Computed values

Ni$_{2}$Si (dinickel silicide) (space group Pnma, orthorhombic), vacancy-mediated Re diffusion, replacing nickel, paired with a nickel vacancy, b the shortest and c the longest axis | r2SCAN meta-GGA (remark: this method missed its lab check) | activation energy of diffusion at a fixed vacancy concentration 1.69 eV